r²SCAN run on In4Al3Sb7 [R3m], R3m order with 29% unlike pairs finished: hole effective mass (harmonic mean over directions) = 0.117 m0
r2SCAN+D3(BJ) run on NO2 [P21/c] (remark: doubtful) finished: hole effective mass (harmonic mean over directions) = 1.329 m0
GGA-PBEsol run on FrMnBi [P4/nmm] finished: hole effective mass (harmonic mean over directions) = 0.727 m0, Voigt–Reuss–Hill shear modulus = 10.36 GPa, E_VRH = 24.96 GPa, maximum site-projected spin moment = 3.898 μ_B, μ_orb of the most magnetic element = 0.103 μ_B
r²SCAN run on C18H8N4O2 [C2/m], at 2 GPa finished: hole effective mass (harmonic mean over directions) = 1.727 m0
HSE06 run on KBaAs [F-43m] (remark: doubtful) finished: hole effective mass (harmonic mean over directions) = 1.185 m0
r²SCAN run on Cd5ZnSSe5 [P3m1], -1% biaxial strain in the (0001) plane finished: hole effective mass (harmonic mean over directions) = 0.297 m0, energy relative to the unstrained structure = 1.717 meV/atom, mean in-plane normal stress in the tension-positive convention = -0.865 GPa
r²SCAN run on Rb2SnBr2I2 [I4/mmm] finished: hole effective mass (harmonic mean over directions) = 0.166 m0, Voigt–Reuss–Hill shear modulus = 6.19 GPa, E_VRH = 16.30 GPa, elastic modulus C11 = 37.28 GPa, elastic modulus C12 = 5.07 GPa
rev-vdW-DF2 run on AlAsSiS [P3m1], -1% biaxial strain in the (0001) plane finished: hole effective mass (harmonic mean over directions) = 0.442 m0, median photon energy of the optical transitions = 4.537 eV, energy relative to the unstrained structure = 2.068 meV/atom, mean in-plane normal stress in the tension-positive convention = -1.448 GPa
rev-vdW-DF2 run on W2Mo2SeTe7 [Cm] (remark: doubtful: two programs disagree under rev-vdW-DF2) finished: hole effective mass (harmonic mean over directions) = 1.930 m0
r2SCAN+rVV10 run on SnGeSe2 [Pm], -1.5% uniaxial strain along [010] finished: hole effective mass (harmonic mean over directions) = 0.348 m0, energy relative to the unstrained structure = 0.901 meV/atom, axial stress under uniaxial loading (tensile positive) = -0.764 GPa
r2SCAN+D3(BJ) run on Ti3PtS8 [P-3m1], on the lattice of Hf3PtS8 (remark: doubtful) finished: hole effective mass (harmonic mean over directions) = 1.169 m0
r²SCAN run on CsCdTlP2 [C2/m] finished: hole effective mass (harmonic mean over directions) = 0.476 m0
HLE16 run on C2N2Te [Cmce], at 4.5 GPa finished: hole effective mass (harmonic mean over directions) = 1.273 m0
WC run on YTaO4 [P-4m2] finished: hole effective mass (harmonic mean over directions) = 1.362 m0
r²SCAN run on Na5NpO6 [C2/m] (remark: doubtful) finished: hole effective mass (harmonic mean over directions) = 3.240 m0
GLLB-SC run on beta-Zn2V2O7, +1.8% shear strain between [010] and [100] finished: hole effective mass (harmonic mean over directions) = 2.159 m0
r²SCAN run on Mg2MoO5 [Cmcm] finished: hole effective mass (harmonic mean over directions) = 1.751 m0, median photon energy of the optical transitions = 5.239 eV
optB88-vdW run on CdZnSnO4 [Pmma], -3% uniaxial strain along [001], other dimensions held (remark: doubtful) finished: hole effective mass (harmonic mean over directions) = 3.175 m0
r²SCAN run on HAlSO5 [C2/c] finished: hole effective mass (harmonic mean over directions) = 2.444 m0
rev-vdW-DF2 run on C2I4O2Pt2 [C2/c], +1.6% biaxial strain in the (010) plane (remark: doubtful) finished: hole effective mass (harmonic mean over directions) = 1.927 m0
HSE06 run on CsMnCl3 [Pm-3m] finished: hole effective mass (harmonic mean over directions) = 1.098 m0, maximum site-projected spin moment = 4.565 μ_B
LDA run on Sb2S2Se [R3m] finished: hole effective mass (harmonic mean over directions) = 0.189 m0
LDA run on InGaAl5Sb7 [R3m] (remark: doubtful: the gap is so narrow that the bands may be inverted) finished: hole effective mass (harmonic mean over directions) = 0.144 m0
rev-vdW-DF2 run on AlSbSe [P21/m] finished: hole effective mass (harmonic mean over directions) = 0.697 m0, Voigt–Reuss–Hill shear modulus = 12.09 GPa, E_VRH = 29.94 GPa, ν_VRH = 0.239